DFT results

[r²SCAN] MnPd8 (I4/mmm, no. 139), biaxial ε_∥ = -0.5%, (110) plane: magnetic moment = 0.76 μB/atom
[PBEsol] VNi6Si (P4/mmm), -1.6% uniaxial strain along [100]: volume = 10.5 Å³/atom
[PBEsol] PdSi2 (Fm-3m, no. 225): lowest optical phonon at the zone centre (negative if imaginary) = 250.6 cm⁻¹
[HSE06] CaK2Se4Ti (P2/m, no. 10): calculated smallest direct gap = 0.971 eV
[r²SCAN] MgPb2Se3 (Immm, no. 71), biaxial ε_∥ = +2%, (001) plane: hole mass (harmonic mean over directions) = 0.226 m_e, energy relative to the unstrained cell = 6.419 meV/atom, mean in-plane stress, positive in tension = 1.914 GPa
[PBEsol] hexagonal tungsten carbide (P-6m2, no. 187), uniaxially strained by -2.4% along [1-100]: density of states within about 0.2 eV of the Fermi level = 0.138 states/eV per atom, energy relative to the unstrained cell = 11.85 meV/atom, uniaxial stress, positive in tension = -15.52 GPa
[r2SCAN-L] Ni3Te4 (R-3m), at 20 GPa: density of states within about 0.2 eV of the Fermi level = 0.613 states/eV per atom
[BEEF-vdW] GaMoO4 (Cmmm, no. 65): formation energy = -1.86 eV/atom
[MACE-MPA-0+D3(BJ) (machine-learned potential)] orthorhombic silicon diselenide (Ibam, no. 72), biaxially strained by +3% in the (001) plane, cell otherwise fixed: lowest optical phonon at the zone centre (negative if imaginary) = 38.97 cm⁻¹
[MACE-MPA-0 (machine-learned potential)] TaCoAgAl (F-43m): elastic constant C11 = 170.5 GPa, elastic constant C12 = 182.9 GPa, elastic constant C44 = 41.92 GPa
[PBEsol] Hf5In11 (P4mm, no. 99), at the lattice parameters of Ti5In11: density of states within about 0.4 eV of the Fermi level = 0.376 states/eV per atom
[HSE06] AlAs8Ga4In3 (Pm, no. 6): onset of strong absorption (10 per μm) = 2.512 eV, reflectance at 589 nm = 32.40 %, refractive index at 589 nm = 3.623, extinction coefficient at 589 nm = 0.256, refractive index at 193 nm = 1.585, extinction coefficient at 193 nm = 2.851